| Formula | Space group | Theory | Average distance from the Sn site to its 4 nearest neighbors [angstrom] |
|---|---|---|---|
| ordered Si<sub>0.5</sub>Sn<sub>0.5</sub> | Cm | r2SCAN meta-GGA | 2.695 |
| KNaMg<sub>2</sub>Sn<sub>4</sub>O<sub>10</sub>F<sub>2</sub> | C2/m | r2SCAN meta-GGA | 1.949 |
| MgAg<sub>2</sub>SnSSe<sub>3</sub> | Cm | HSE06 hybrid DFT | 2.516 |
| SnGe<sub>5</sub>P<sub>6</sub> | Cm | r2SCAN+D3(BJ) | 2.533 |
| BaBeSnO<sub>4</sub> | Cm | HSE06 hybrid DFT | 1.940 |
| PtSnS<sub>2</sub>Se | C2/m | rVV10 | 2.507 |
| ordered SnS0.5Te0.5Se | Cm | r2SCAN+D3(BJ) | 2.574 |
| tin (Sn) | C2/m | r2SCAN meta-GGA | 2.848 |